Simulation summary

Calculations on NbCo3C4 (Pm-3m) with GGA-PBEsol yield a ΔEf of 0.5 eV per atom.
Calculations on a neutral Sn vacancy (V_Sn) (site 1 of 2) in monoclinic CuGaSn3O8 (No. 8) (26-atom simulation cell) with r²SCAN yield a density of states within about 0.4 eV of the Fermi energy of 0.221 states/eV per atom.
Calculations on a neutral Al antisite on the Co site (Al_Co) in orthorhombic TiCoAl4 (No. 38) (36-atom supercell, referenced to the pure elements) with r2SCAN+rVV10 yield an energy of formation of 0.5 eV.
Calculations on tetragonal Sc6C2Bi3 (No. 139) with HSE (remark: doubtful: it includes the strain energy of another functional's geometry) yield a ΔEf of -0.8 eV per atom.
With r2SCAN+rVV10, we obtain for a substitutional Cd impurity at the Sc site (Cd_Sc) in rhombohedral Sc3GaO6 (No. 148) (site fraction 1/12) a total magnetic moment per cell of 1 μB and a maximum local spin moment of 0.266 μB.
Calculations on LuCo2Ge2 (I4/mmm) with MS-B86bl yield a calculated energy band gap of 0.0 eV.
Calculations on the (010) monoclinic Tl2HfSe3 surface (No. 11) (d_slab = 7.9 Å) with HISS yield a calculated minimum direct band gap of 2.939 eV.
Calculations on a neutral Ge vacancy (V_Ge) (site 2 of 2) in rhombohedral Ge2BiGaTe5 (No. 160) (36-atom simulation cell) with r²SCAN yield a density of states within about 0.4 eV of the Fermi energy of 0.321 states/eV per atom.